Computed values

Calculations on Hf5SiN8 [F-43m, no. 216] with revPBE yield a formation energy from the elements of -1.3 eV per atom. With PBE+D3, we obtain for B4SbAs3 [P-43m, no. 215] a formation energy from the elements of 0.1 eV per atom. Calculations on Ba4Cd3Cr2As6 [Cmcm] with GGA-PBE yield a formation energy from the elements of -0.6 eV per atom. With rev-vdW-DF2, we obtain for Au2ClI [Amm2] a formation energy from the elements of 0.0 eV per atom. With PET-OMat-S (machine-learned potential), we obtain for ScGe2GaS5 [P3m1] (remark: doubtful: it includes the strain energy of another functional's geometry) a formation energy from the elements of -0.7 eV per atom. With GGA-PBE, we obtain for the silver gold chloride Ag3AuCl4 [P-43m, no. 215] a formation energy from the elements of -0.3 eV per atom. Calculations on the lutetium aluminum carbide LuAl3C3 [P63/mmc, no. 194] with optB88-vdW (remark: doubtful: it includes the strain energy of another functional's geometry) yield a formation energy from the elements of -0.5 eV per atom. Calculations on AlB3N3P [P3m1, no. 156] with SevenNet-0 (machine-learned potential) (remark: doubtful: it includes the strain energy of another functional's geometry) yield a formation energy from the elements of -0.3 eV per atom.